DFT results

Crystal	Case	Theory	Remark	Core-level O 1s binding energy (from the vacuum level of the adsorbate-free surface, calibrated to one measured line) [eV]	Core-level O 1s binding-energy shift (relative to the substrate's own line) [eV]
amorphous HfO2 with a surface OH density of 6.7 nm⁻²	O atom (bonded to S, and to Hf of the surface) of intact adsorbed SOCl2, adsorbate coverage of 0.84 per nm²	HSE06 ΔSCF on r2SCAN+rVV10 geometries	its lab check passed, but had no case like this; one small patch, and a learned potential made the glass; at best metastable, as a reacted form is lower	537.56	3.21